Simulation summary

We ran r²SCAN+rVV10 on Bi7 La2 O14 [#1] and found that its layer thickness between outermost nuclei is 6.05 Å, its layer spacing in the crystal is 9.20 Å and its shortest contact between layers is 3.35 Å.
When C₇H₁₁MnN₂O₄P [#4] is calculated with r²SCAN+rVV10, the layer thickness between outermost nuclei is 12.00 Å, the layer strain when freed is -1.0 %, the layer spacing in the crystal is 9.32 Å and the shortest contact between layers is 2.14 Å.
When AgNb2Se4 [P3m1] is calculated with r²SCAN+rVV10, the layer thickness between outermost nuclei is 10.93 Å, the layer strain when freed is 0.2 %, the layer spacing in the crystal is 14.08 Å and the shortest contact between layers is 3.72 Å.
When P1 Ru1 Sr1 [#129] is calculated with r²SCAN+rVV10, the layer thickness between outermost nuclei is 5.18 Å, the layer strain when freed is 0.3 %, the layer spacing in the crystal is 8.98 Å and the shortest contact between layers is 4.60 Å.
When Br4 C6 Na1 O2 [#14] is calculated with r²SCAN+rVV10, the layer thickness between outermost nuclei is 5.48 Å, the layer spacing in the crystal is 7.61 Å and the shortest contact between layers is 3.72 Å.
We ran r²SCAN+rVV10 on C₃H₆CdO₆ [#15] and found that its layer thickness between outermost nuclei is 6.67 Å, its layer strain when freed is -5.2 %, its layer spacing in the crystal is 5.76 Å and its shortest contact between layers is 1.74 Å.
We ran r²SCAN+rVV10 on palladium disulfide [#14] and found that its layer thickness between outermost nuclei is 1.29 Å, its layer spacing in the crystal is 3.80 Å and its shortest contact between layers is 3.35 Å.
We ran r²SCAN+rVV10 on In2 S2 Se1 Si1 [#2] and found that its layer thickness between outermost nuclei is 4.22 Å, its layer spacing in the crystal is 5.90 Å and its shortest contact between layers is 3.42 Å.
We ran r²SCAN+rVV10 on ordered Mg₀.₅Hg₀.₅Cl₂ [#12] and found that its layer thickness between outermost nuclei is 2.90 Å, its layer spacing in the crystal is 5.81 Å and its shortest contact between layers is 3.60 Å.
We ran r²SCAN+rVV10 on C1 Cr1 La1 [#129] and found that its layer thickness between outermost nuclei is 5.23 Å, its layer strain when freed is 0.2 %, its layer spacing in the crystal is 9.17 Å and its shortest contact between layers is 4.54 Å.
When H1 I1 Si2 [#4] is calculated with r²SCAN+rVV10, the layer thickness between outermost nuclei is 5.58 Å, the layer spacing in the crystal is 7.75 Å and the shortest contact between layers is 3.08 Å.
We ran r²SCAN+rVV10 on Ag2 Al1 Ba6 [#69] and found that its layer thickness between outermost nuclei is 3.91 Å, its layer spacing in the crystal is 7.65 Å and its shortest contact between layers is 4.72 Å.
When Nb1 S6 Ti2 [#12] is calculated with r²SCAN+rVV10, the layer thickness between outermost nuclei is 2.96 Å, the layer strain when freed is 0.0 %, the layer spacing in the crystal is 5.97 Å and the shortest contact between layers is 3.59 Å.
When Ba2 Ga1 Pd1 [#160] is calculated with r²SCAN+rVV10, the layer thickness between outermost nuclei is 4.08 Å, the layer strain when freed is 1.4 %, the layer spacing in the crystal is 8.64 Å and the shortest contact between layers is 5.08 Å.
We ran r²SCAN+rVV10 on ZrNbS4 [P2/m] and found that its layer thickness between outermost nuclei is 3.00 Å, its layer strain when freed is 0.0 %, its layer spacing in the crystal is 6.02 Å and its shortest contact between layers is 3.61 Å.
When C₈H₁₆FeN₄Na₂O₄S₂ [#14] is calculated with r²SCAN+rVV10, the layer thickness between outermost nuclei is 6.96 Å, the layer spacing in the crystal is 6.54 Å and the shortest contact between layers is 1.91 Å.